First-principles data

Compound & Symmetry & Method & Result \\
\hline
LiAg2PuO4 & P2/m & r2SCAN meta-GGA & calculated band gap 1.00 eV \\
La8MgCu2 & C2/m & r2SCAN meta-GGA & width of hyperbolic range 0.00 eV; mean interband ε2 from 800 to 2500 nm 52 \\